{"compound": "monoclinic PbCu2O2", "space_group": "C2/c, monoclinic", "system": "+1.12% shear strain between [001] and [010]", "method": "PW91", "remark": "doubtful", "hole mass (harmonic mean over directions) [m_e]": 1.504}
{"compound": "rhombohedral Sn2In2AuSb", "space_group": "R3m, rhombohedral", "method": "PET-MAD-S 1.6 (machine-learned potential)", "volume [Å³/atom]": 27.5}